DFT results

HSE06 predicts that LaGaN$_{2}$ (P3$_{1}$21, No. 152) (uniaxial [0001] strain of -2.4%) has a lattice parameter along the a axis of 5.697 Å, a unit-cell parameter c of 6.364 Å, a ρ of 6.590 g/cc, an average nearest-neighbor distance of 2.044 Å, a shortest center-to-vertex distance in the La coordination polyhedron of 2.479 Å and a largest La–ligand distance in the first coordination shell of 2.501 Å.

In the lab, In2O3 (R-3c) shows a = 5.478, c = 14.51 Å (rhombohedral) and a density of 7.311 g/cm³ (hexagonal). HSE06 predicts that corundum-type In2O3 (R-3c) has a lattice parameter along the a axis of 5.500 Å, a unit-cell parameter c of 14.59 Å, a ρ of 7.240 g/cc, an average nearest-neighbor distance of 2.128 Å, a shortest center-to-vertex distance in the O coordination polyhedron of 2.128 Å and a largest O–ligand distance in the first coordination shell of 2.257 Å.

Experiment gives MoSe2 (R3m) a = 3.292, c = 19.392 Å (3R). Experiment gives MoSe2 (2H, P63/mmc) a density of 6.9 g/cm³. HSE06+D3 gives 3R-molybdenum diselenide a lattice parameter along the a axis of 3.265 Å, a unit-cell parameter c of 19.63 Å, a ρ of 6.977 g/cc, an average nearest-neighbor distance of 2.506 Å, a shortest center-to-vertex distance in the Se coordination polyhedron of 2.506 Å and a largest Se–ligand distance in the first coordination shell of 2.507 Å.

PBEsol predicts that CrCo$_{2}$PdN (P4/mmm, No. 123) has a lattice parameter along the a axis of 3.754 Å, a unit-cell parameter c of 3.785 Å, a ρ of 9.036 g/cc and an average nearest-neighbor distance of 2.036 Å.

r2SCAN gives Ti3VO8 (C222) (-0.75% biaxial strain in the (100) plane) a lattice parameter along the a axis of 5.391 Å, a lattice parameter b of 9.412 Å, a unit-cell parameter c of 5.301 Å, a ρ of 3.982 g/cc, an average nearest-neighbor distance of 1.923 Å and a largest O–ligand distance in the first coordination shell of 1.981 Å.

r2SCAN+D3(BJ) predicts that SnPt3Se8 (P-3m1) has a lattice parameter along the a axis of 3.751 Å, a unit-cell parameter c of 21.93 Å, a ρ of 8.298 g/cc and an average nearest-neighbor distance of 2.561 Å.

r2SCAN+D3(BJ) gives Hf$_{2}$TaSe$_{6}$ (R$\bar{3}$, No. 148) (biaxially strained by -0.8% in the (0001) plane) a lattice parameter along the a axis of 6.267 Å, a unit-cell parameter c of 18.70 Å, a ρ of 7.922 g/cc, an average nearest-neighbor distance of 2.611 Å, a shortest center-to-vertex distance in the Se coordination polyhedron of 2.601 Å and a largest Se–ligand distance in the first coordination shell of 2.647 Å.

r2SCAN gives Ag6SnSO8 (I41/amd) a lattice parameter along the a axis of 7.077 Å, a unit-cell parameter c of 18.58 Å, a ρ of 6.609 g/cc, an average nearest-neighbor distance of 1.916 Å, a shortest center-to-vertex distance in the S coordination polyhedron of 1.483 Å and a largest S–ligand distance in the first coordination shell of 1.483 Å.